When Si2Te3I2 in P-4 is calculated with DD-r2SCANH with spin-orbit coupling, the DD-r²SCANH Eg(min. direct) − Eg(fundamental) is 0.08 eV.
When Rb5Li4CuMg2Zn3TeS9 in P1 is calculated with DD-r2SCANH with spin-orbit coupling, the DD-r²SCANH Eg(min. direct) − Eg(fundamental) is 0.00 eV.
When CuGa2TaN4 in Pmn21 is calculated with DD-r2SCANH with spin-orbit coupling, the DD-r²SCANH Eg(min. direct) − Eg(fundamental) is 0.46 eV.
We ran DD-r2SCANH with spin-orbit coupling on LuAu3O6 in P3121 and found that its DD-r²SCANH Eg(min. direct) − Eg(fundamental) is 0.02 eV.
We ran DD-r2SCANH on CaBe5N4 in I-4 and found that its DD-r²SCANH Eg(min. direct) − Eg(fundamental) is 0.64 eV.
We ran DD-r2SCANH with spin-orbit coupling on CuScS2 in P3m1 and found that its DD-r²SCANH Eg(min. direct) − Eg(fundamental) is 0.71 eV.
We ran DD-r2SCANH on baddeleyite-type TiO2 in P21/c and found that its DD-r²SCANH Eg(min. direct) − Eg(fundamental) is 0.08 eV.
We ran DD-r2SCANH with spin-orbit coupling on CdGeN2 in I-42d and found that its DD-r²SCANH Eg(min. direct) − Eg(fundamental) is 0.00 eV.
We ran DD-r2SCANH with spin-orbit coupling on BiMgZnO2(AsO4) in P21/m and found that its DD-r²SCANH Eg(min. direct) − Eg(fundamental) is 0.11 eV.
We ran DD-r2SCANH with spin-orbit coupling on PbBi4Si5O18 in Pm and found that its DD-r²SCANH Eg(min. direct) − Eg(fundamental) is 0.12 eV.
We ran DD-r2SCANH with spin-orbit coupling on orthorhombic perovskite NaTaO3 in Pnma and found that its DD-r²SCANH Eg(min. direct) − Eg(fundamental) is 0.00 eV.
When LiCu5P2S8 in Pm is calculated with DD-r2SCANH with spin-orbit coupling, the DD-r²SCANH Eg(min. direct) − Eg(fundamental) is 0.14 eV.